α-quartz SiO2(0001) with 9.7 geminal silanols per nm², surface O atom (bonded to Si; accepting an H bond from N, accepting an H bond from O; 0.1 Å above the adsorbate-free surface's top heavy atom) beside intact adsorbed HNMe2, coverage 0.70 per nm² | HSE06 ΔSCF on r²SCAN+rVV10 geometries (remark: its lab check passed, but had no case like this) | O 1s BE (vs. E_vac of the adsorbate-free surface, one-point calibration to experiment) 536.14 eV | ΔBE(O 1s) vs. the substrate peak -1.85 eV